Simulation summary

NiCoHfSi2(100) (I-4m2) (5.5 Å film) was studied in r²SCAN (remark: doubtful: the cell's symmetry or starting geometry may have kept it from a lower structure), where its E_surf equals 2.57 J m⁻². The (110) surface of CoNiAl2 (P4/mmm) (4.0 Å film) was studied in CHGNet 0.3.0 (machine-learned potential), where its E_surf equals 1.30 J m⁻². The (0001) surface of Co3Si (P63/mmc) (3.9 Å film) was studied in MACE-MPA-0 (machine-learned potential), where its E_surf equals 1.99 J m⁻². Within GGA-PBE, diindium trioxide(0001) (P3121) (9.8 Å film) (remark: doubtful: it includes the strain energy of another functional's geometry) is found to have an E_surf of 1.14 J m⁻². SnIn3Au2(11-20) (R3m) (9.3 Å film) was studied in GGA-PBEsol, where its E_surf equals 0.65 J m⁻². NbZrN2(11-20) (P-6m2) (4.6 Å film) was studied in GGA-PBE, where its E_surf equals 2.29 J m⁻². Within PET-MAD-S 1.6 (machine-learned potential), B19 IrMo(100) (8.9 Å film) is found to have an E_surf of 2.81 J m⁻². Within GGA-PBE, magnesium titanium trioxide(001) (C2/m) (19.1 Å film) (remark: doubtful: it includes the strain energy of another functional's geometry) is found to have an E_surf of 0.62 J m⁻². CoMnSb4(110) (P2/m) (11.4 Å film) was studied in MACE-MPA-0 (machine-learned potential), where its E_surf equals 0.69 J m⁻². Within GGA-PBEsol, IrRuSi2(110) (P4/mmm) (19.0 Å film) is found to have an E_surf of 0.84 J m⁻². Within GGA-PBE, the (010) surface of VW2N3 (Amm2) (8.5 Å film) is found to have an E_surf of 2.07 J m⁻². Within GGA-PBE, HfY2GeO7(010) (Cm) (4.6 Å film) (remark: doubtful: it includes the strain energy of another functional's geometry) is found to have an E_surf of 1.26 J m⁻². ordered NbAs1.5P0.5(100) (C2/m) (9.2 Å film) was studied in MACE-MPA-0 (machine-learned potential), where its E_surf equals 0.94 J m⁻². In5P3AsSb(11-20) (R3m) (4.3 Å film) was studied in PET-MAD-S 1.6 (machine-learned potential), where its E_surf equals 0.50 J m⁻². The (110) surface of NbP (I41md) (7.1 Å film) was studied in r²SCAN (remark: doubtful: it includes the strain energy of another functional's geometry), where its E_surf equals 2.28 J m⁻². A (11-20)-oriented surface of cadmoselite (cadmium(II) selenide) (6.4 Å film) was studied in revTPSS (remark: doubtful: it includes the strain energy of another functional's geometry), where its E_surf equals 0.27 J m⁻². SnKCsCl6(110) (F-43m) (3.7 Å film) was studied in WC (remark: doubtful: it includes the strain energy of another functional's geometry), where its E_surf equals 0.10 J m⁻². The (100) surface of Ga3NSb2 (I-4m2) (5.8 Å film) was studied in MACE-MPA-0 (machine-learned potential), where its E_surf equals 0.27 J m⁻². Within PET-OMat-S (machine-learned potential), NbTiN2(001) (I41/amd) (6.4 Å film) is found to have an E_surf of 0.85 J m⁻². Within GGA-PBEsol, Hf3CN2(001) (Immm) (19.3 Å film) is found to have an E_surf of 2.80 J m⁻². PtCoGe2(100) (Pmn21) (5.4 Å film) was studied in GGA-PBE, where its E_surf equals 1.41 J m⁻². ordered RuP0.5Sb0.5(010) (Pmn21) (12.9 Å film) was studied in PET-OMAD-S (machine-learned potential), where its E_surf equals 1.35 J m⁻². titanium monoaluminide(100) (P4/nmm) (8.4 Å film) was studied in PET-OMat-S (machine-learned potential), where its E_surf equals 1.38 J m⁻². Within GGA-PBE, InRuZrMg(110) (P4mm) (11.6 Å film) (remark: doubtful: it includes the strain energy of another functional's geometry) is found to have an E_surf of 1.30 J m⁻². Within GGA-PBEsol, Be2K2AsP(11-20) (P-6m2) (5.7 Å film) is found to have an E_surf of 0.65 J m⁻². Within LDA, cubic palladium diselenide(110) (4.4 Å film) (remark: doubtful: it includes the strain energy of another functional's geometry) is found to have an E_surf of 0.78 J m⁻². Within MACE-MPA-0 (machine-learned potential), Mo2W5(100) (Fmmm) (6.3 Å film) is found to have an E_surf of 3.88 J m⁻². Within r²SCAN, orthorhombic NiTiSi(100) (9.1 Å film) (remark: doubtful: it includes the strain energy of another functional's geometry) is found to have an E_surf of 2.85 J m⁻². Within GGA-PBE, the (11-20) surface of wurtzite InN (P63mc) (3.6 Å film) is found to have an E_surf of 1.05 J m⁻². Within WC, β-Pd3Mg(111) (6.8 Å film) (remark: doubtful: it includes the strain energy of another functional's geometry) is found to have an E_surf of 1.51 J m⁻². MoNbN2(11-20) (P-6m2) (8.8 Å film) was studied in GGA-PBE (remark: doubtful: it includes the strain energy of another functional's geometry), where its E_surf equals 1.58 J m⁻². Within MACE-MPA-0 (machine-learned potential), SnNiTi2(100) (Ama2) (6.8 Å film) is found to have an E_surf of 1.29 J m⁻².